Computed values

Within HSE, Pd substituting for Ni in Ir2NiCu2Al3 (space group Cmm2) (1 in 4) is found to have a density of states within about 0.4 eV of the Fermi energy of 0.321 states/eV per atom.
The (001) surface of CsHg$_{2}$GaSe$_{4}$ (space group #23) (9.1 Å thick film) was studied in r²SCAN, where its IP equals 5.75 eV.
Pd$_{5}$AgSi (space group #123) was studied in r2SCAN+SOC, where its density of states within about 0.4 eV of the Fermi energy equals 0.469 states/eV per atom.
Within r2SCAN+rVV10, the (110) surface of Hf3Au5 (space group P4/mmm) (9.9 Å film) (remark: doubtful: it includes the strain energy of another functional's geometry) is found to have a surface formation energy of 1.61 J m⁻².
Within r²SCAN, the (100) surface of CsCo$_{3}$O$_{6}$ (space group #12) (9.4 Å thick film) is found to have a surface formation energy of 0.91 J m⁻².
Within optB86b-vdW, a neutral O interstitial in 1T-PtSe2 (space group P-3m1) (27-atom cell) is found to have a density of states within about 0.4 eV of the Fermi energy of 0.226 states/eV per atom.
Ba$_{2}$AuAs (space group #225) was studied in r²SCAN, where its average volume per atom equals 31.8 Å³/atom.
Within r2SCAN+D3(BJ), As at the Se position (site 3 of 3) in ordered SiS$_{0.5}$Se$_{1.5}$ (space group #8) (substitution level 1/18) is found to have a M$_{tot}$ per cell of 1 μB and a maximum local spin moment of 0.375 μB.
Within LDA, the (10-10) surface of Sc4IrCu2Al (space group R-3m) (5.3 Å film) is found to have a density of states within about 0.2 eV of the Fermi energy of 0.907 states/eV per atom.
Within HSE, Co3Si (space group P63/mmc) is found to have a density of states within about 0.4 eV of the Fermi energy of 0.502 states/eV per atom.
Within PET-OMat-S (machine-learned potential), HfTiNiSi$_{3}$ (space group #6) is found to have an average volume per atom of 15.0 Å³/atom.
La$_{3}$CuO$_{6}$ (space group #36) was studied in revPBE0, where its calculated largest spacing between adjacent energy levels near the Fermi level equals 3.031 eV, its calculated gap between the highest occupied and lowest unoccupied levels equals 2.935 eV and its maximum local spin moment equals 0.949 μB.